DFT results

monoclinic Ag2BaSiSe2Te2 in C2, arsenic dopant on a selenium site (AsSe), on 1 of 8 sublattice sites by r²SCAN => substitution energy E_sub 1.46 eV
tetragonal Ti2Ag intermetallic in I4/mmm, silicon dopant on a titanium site (SiTi), on 1 of 18 sublattice sites by HSE06 => substitution energy E_sub -0.57 eV
pseudowollastonite-type SrSiO3, indium dopant on a strontium site (InSr) (site 2 of 2), on 1 of 6 sublattice sites by vdW-DF-C09 (remark: doubtful: it includes the strain energy of another functional's geometry) => substitution energy E_sub 6.19 eV
rhombohedral potassium iridium sulfide (KIrS2) in R3m, antimony dopant on a sulfur site (SbS) (site 1 of 2), on 1 of 14 sublattice sites by SG4 => substitution energy E_sub 2.18 eV